Computed values

When gaseous Si(OMe)3(OEt) is calculated with PBE0-D3(BJ), the Si-O bond distance, center to ligand is 1.623 Å, the partial charge on the central Si from IAO population analysis is 1.82 e and the QTAIM charge on the central Si is 3.27 e.

We ran ωB97X-D3(BJ) on the gas-phase reaction Si(OCH3)3(CH2CH2CH3) + Si(OH)(NH2)3 → Si(NH2)3(OSi(OCH3)2(CH2CH2CH3)) + CH3OH (second reactant: a molecular model of a silanol on nitride; surface modeled: silicon nitride) and found that its d(Si–O) of the new bond in the first product is 1.62 Å, its Mayer bond order of the first product's new silicon–oxygen bond is 1.20, its Hirshfeld charge of the reaction-site Si atom in the first product is 0.52 e, its distance between the newly bonded H and O atoms in the second product is 0.96 Å and its Mayer bond order of the second product's new hydrogen–oxygen bond is 0.98.

When the second transition state in the aqueous cleavage of the Si-O bond of Si(NH2)2(OH)-OSiH3 (a cluster model of silicon oxynitride) by water (3 further explicit waters, in pure water, associative path; at this point: H transfer) is calculated with B3LYP-D4/C-PCM, the silicon–oxygen separation along the bond to the leaving group is 1.671 Å and the imaginary frequency magnitude is 919 cm-1.

We ran B3LYP-D4/C-PCM on the first intermediate in the aqueous cleavage of the Si-O bond of Si(OH)3-OSiH3 (a cluster model of SiO2) by H2F3⁻ (3 further explicit waters, etchant at 1 mol/L, associative path; at this point: adduct) and found that its silicon–oxygen separation along the bond to the leaving group is 1.655 Å, its new Si–F bond length is 1.719 Å and its angle of the new bond relative to the bond to the leaving group is 93 °.